Calculated properties

## beta-sulfuric anhydride
DFT (r2SCAN) results
G: 7 GPa
Young's modulus of elasticity: 16 GPa

## tetragonal Sr₅Ge₃ [I4/mcm, #140]
DFT (r2SCAN) results
G: 23 GPa
Young's modulus of elasticity: 55 GPa

## CoNi3Pt2 [P2/m]
DFT (r2SCAN) results
G: 98 GPa
Young's modulus of elasticity: 255 GPa

## orthorhombic Ca₉In₂O₁₂ [Cmcm, #63]
DFT (r2SCAN) results
G: 63 GPa
Young's modulus of elasticity: 161 GPa

## CaNd2Os3Si9 [Fmm2]
DFT (r2SCAN) results
G: 58 GPa
Young's modulus of elasticity: 151 GPa

## hexagonal ordered Hf₁.₅Zr₀.₅Si [P-62m, #189]
DFT (r2SCAN) results
G: 89 GPa
Young's modulus of elasticity: 222 GPa

## hexagonal Mn₂GeC [P6₃/mmc, #194]
DFT (r2SCAN) results
G: 96 GPa
Young's modulus of elasticity: 242 GPa

## tetragonal Sr₃Ga₂O₆ [I4/mmm, #139]
DFT (r2SCAN) results
G: 61 GPa
Young's modulus of elasticity: 158 GPa

## rhombohedral indium sesquiselenide [R3m, #160]
r²SCAN+rVV10 results
G: 16 GPa
Young's modulus of elasticity: 41 GPa

## tetragonal V₅Ge₃ [I4/mcm, #140]
DFT (r2SCAN) results
G: 113 GPa
Young's modulus of elasticity: 268 GPa

## trigonal NaIrSeS [P3m1, #156]
r²SCAN+rVV10 results
G: 41 GPa
Young's modulus of elasticity: 105 GPa

## rhombohedral CdAlO₂ [R-3m, #166]
r²SCAN+U results
G: 55 GPa
Young's modulus of elasticity: 147 GPa

## Mn3Pt4Al [P4/mmm]
DFT (r2SCAN) results
G: 85 GPa
Young's modulus of elasticity: 221 GPa

## tetragonal RuIr₄ [I4/m, #87]
DFT (r2SCAN) results
G: 246 GPa
Young's modulus of elasticity: 605 GPa

## monoclinic LiSr₂Zn₂GaN₄ [C2/m, #12]
DFT (r2SCAN) results
G: 84 GPa
Young's modulus of elasticity: 202 GPa

## tetragonal CsNa₂Th₄Mg₆P₆N₄F [I4/mmm, #139]
r²SCAN+rVV10 results
G: 33 GPa
Young's modulus of elasticity: 85 GPa